{"formula": "oxygen vacancy with 2 incorporated hydrogen atoms near the interface of amorphous Al2O3 on amorphous In3GaZn2O8", "case": "0.4 Å deep in a-In3GaZn2O8, measured from interface 1", "xc": "HISS", "remark": "one site in one model; a metastable level in HSE06; the glass itself may hold the carrier; the passivant doesn't stay bonded at the defect; includes a wider rearrangement of the stack; the same calculation in HSE06 missed its lab check", "Et − Ev (+3/+2), a-In3GaZn2O8 [eV]": 0.84}
{"formula": "Mg substituting for In near the a-HfO2/a-In3GaZn2O8 interface", "case": "3.2 Å deep in a-In3GaZn2O8, measured from interface 1", "xc": "TASK", "remark": "one site in one model; a metastable level in HSE06; the glass itself may hold the carrier; the same calculation in HSE06 missed its lab check", "Et − Ev (+1/0), a-In3GaZn2O8 [eV]": 0.21}